DFT results

N2H4 on TiN(111) with the next N layer replaced by a full layer of O (adsorbed as the whole molecule, 1.08 per square nanometre) was studied in r2SCAN+rVV10 (remark: an idealized termination), where its net Bader charge on the adsorbate equals 0.22 e and its work function change on adsorption equals -0.98 eV.
Pt(MeCp)Me3 adsorbed on bare Co(0001) (adsorbed as the whole molecule, 1.19 per square nanometre) was studied in r2SCAN+rVV10 (remark: at best metastable, as a reacted form is lower in r2SCAN+rVV10), where its net Bader charge on the adsorbate equals -0.16 e, its work function change on adsorption equals -1.39 eV and its magnitude of the adsorbate's Hirshfeld spin moment equals 0.12 μB.
SiClCH3 on Ni/Si-terminated NiSi(111) was studied in rev-vdW-DF2, where its net Bader charge on the adsorbate equals 0.00 e, its work function change on adsorption (one adsorbate per 1.16 nm²) equals -0.17 eV and its highest harmonic wavenumber of the adsorbate equals 3033 cm-1.
Ru(0001) with adsorbed Ru(CO) was studied in rev-vdW-DF2, where its net Bader charge on the adsorbate equals -0.25 e, its work function change on adsorption (one adsorbate per 1.02 nm²) equals -0.06 eV and its highest harmonic wavenumber of the adsorbate equals 1765 cm-1.
CCHNC on Co/Si-terminated CoSi(100) was studied in rev-vdW-DF2, where its net Bader charge on the adsorbate equals -1.42 e, its work function change on adsorption (one adsorbate per 1.17 nm²) equals 0.00 eV and its highest harmonic wavenumber of the adsorbate equals 3068 cm-1.
thiophene adsorbed on amorphous SiO2 with 4.1 OH per nm² (coverage 0.69 per nm², intact) was studied in r2SCAN+rVV10 (remark: one small patch, and a learned potential made the glass; the surface is metastable, as it has a lower form), where its net Bader charge on the adsorbate equals 0.05 e and its vacuum level shift on adsorption equals 0.02 eV.
Within rev-vdW-DF2, Mo((CH3)3CN)(N(CH3)2)2 adsorbed on Mo(110) precovered with 9.1 O per nm² (simulation cell of 1.75 nm² in the surface plane) is found to have a net Bader charge on the adsorbate of -0.31 e, a work function change on adsorption of -1.24 eV and a highest harmonic wavenumber of the adsorbate of 3059 cm-1.
Within rev-vdW-DF2, atomic C adsorbed on Si/Ti-terminated Ti5Si3(0001) (remark: the program warned about an electronic state) is found to have a net Bader charge on the adsorbate of -1.95 e, a work function change on adsorption (one adsorbate per 1.44 nm²) of -0.08 eV and a highest harmonic wavenumber of the adsorbate of 726 cm-1.